{"compound": "Al₂Au₂Sr", "space_group": "I4/mmm", "system": "(100) slab, film thickness 4.3 Å", "method": "PBEsol", "vacuum work function [eV]": 3.6}
{"compound": "BeNaP", "space_group": "P4/nmm", "method": "PBEsol", "elastic constant C13 [GPa]": 25.20, "elastic constant C33 [GPa]": 74.58, "elastic constant C44 [GPa]": 36.36, "Voigt-Reuss-Hill Poisson ratio ν_VRH": 0.210, "longitudinal sound velocity vl (polycrystalline) [km s⁻¹]": 6.809, "transverse wave speed cT in a polycrystalline solid [km s⁻¹]": 4.124}
{"compound": "Al₂Mg₃O₁₂Si₃", "space_group": "Ia3̄d", "system": "neutral O vacancy (VO), relative to the pure elements, supercell of 80 atoms", "method": "HSE06", "remark": "doubtful: it includes the strain energy of another functional's geometry", "E_form [eV]": 6.2}
{"compound": "CuO₇P₂Zn", "space_group": "C2", "system": "neutral P vacancy (VP), 33-atom host supercell", "method": "r2SCANh", "calculated widest DOS gap near the Fermi level EF [eV]": 2.361, "calculated occupied-unoccupied gap [eV]": 1.117, "net spin magnetization integrated over the cell [μB]": 6, "largest single-site spin moment (m_max) [μB]": 1.448}
{"compound": "α-NiMoO4", "space_group": "C2/m", "system": "Mn substituting for Ni (site 1 of 2), 1 in 4", "method": "r2SCAN", "unit cell dimension a [Å]": 9.623, "unit-cell edge length b [Å]": 8.826, "lattice parameter c [Å]": 7.666, "average distance from the impurity site to the 6 nearest atoms [Å]": 2.088, "relative change in mean atomic volume [%]": 2.117}
{"compound": "SrCu2Si2", "space_group": "I4/mmm", "system": "Pt substituting for Cu, 1 in 10", "method": "mBEEF", "remark": "doubtful: it includes the strain energy of another functional's geometry", "energy of substitution [eV]": -1.6}
{"compound": "MgIrNiGa", "space_group": "F-43m", "method": "r2SCAN", "unit cell dimension a [Å]": 5.989}
{"compound": "Ag₂Au₆Ge", "space_group": "Cmmm", "system": "neutral Au-on-Ag antisite (AuAg), 27-atom host supercell", "method": "optB88-vdW", "remark": "doubtful: the cells may differ in a second way, such as a distortion that only some of them made, so their differences needn't come from the stated change", "DOS within ~0.4 eV of EF [states/eV per atom]": 0.302}